We ran ωB97M-V/SMD//B3LYP-D4 on the first intermediate in the aqueous cleavage of the Al-P bond of Al(OH)2(H2O)-PH2 (a cluster model of AlP) by H3PO4 (3 further explicit waters, etchant at 1 mol/L, a path on which the metal first binds the new group; at this point: with the bond whole and a new group other than water on the metal) and found that its Al-P Wiberg bond order (bond to the leaving group) is 0.82, its IAO charge on the central Al atom is 1.30 e and its IAO charge q(P) of the leaving atom is -0.36 e.